When AcMg₂Al₂ intermetallic (No. 139) (spin-orbit: if heavy) is calculated with Ziman's formula (on r2SCAN's electron-phonon coupling, with PBEsol's spin-orbit correction), the (1/ρ)(dρ/dT) of the phonon-limited resistivity at 300 K in r2SCAN with any SOC correction is 0.370 % per K.
We ran DFT (r2SCAN) on the scandium titanium oxide Sc₄Ti₃O₁₂ (No. 2) and found that its lattice thermal conductivity along the a axis at 300 K from the Boltzmann transport equation with r2SCAN is 3.39 W m-1 K-1, its BTE-calculated b-direction phonon thermal conductivity κph at 300 K in r2SCAN is 3.15 W m-1 K-1, its lattice contribution to the c-axis thermal conductivity at 300 K from Boltzmann transport theory at the r2SCAN level is 2.99 W m-1 K-1, its r2SCAN BTE mean free path Λ50 at 50% thermal conductivity accumulation at 300 K is 22.4 nm, its lattice contribution to the thermal conductivity at 300 K (directional average, single isotope per element, r2SCAN + BTE) is 3.26 W m-1 K-1 and its Γ_4ph/Γ_total of heat-carrying phonons at 300 K (r2SCAN, BTE) is 10.3 %.
We ran r2SCAN+rVV10 on the (211) face of thallium arsenic selenide (Tl₃AsSe₃) (No. 198) and found that its surface energy γ is 0.37 J m-2.
We ran hybrid DFT (HSE06) on NaLaSn2(P2S6)2 (P1) and found that its theoretical lowest direct bandgap is 3.09 eV and its bandgap calculated with spin–orbit coupling (SOC) is 2.84 eV.
We ran hybrid DFT (HSE06) on B2 Hf1 Mg1 O6 (No. 148) and found that its theoretical lowest direct bandgap is 6.95 eV and its bandgap calculated with spin–orbit coupling (SOC) is 6.77 eV.
When L12 scandium trialuminide (No. 221) is calculated with DFT (r2SCAN), the volume is 17.1 Å³/atom.
When the manganese chromium niobium oxide MnCrNbO₆ (No. 149) is calculated with DFT (r2SCAN), the maximum local magnetic moment is 2.40 μB, the magnetization is 0.00 T and the energetic preference for ferromagnetism over the lowest-lying alternative ordering is -52 meV per magnetic atom.
We ran r2SCAN+U on silver titanate (Ag₂TiO₃) (No. 63) and found that its crystallographic density Dx is 5.37 g cm⁻³ and its ΔE vs. competing phases is 86 meV atom⁻¹.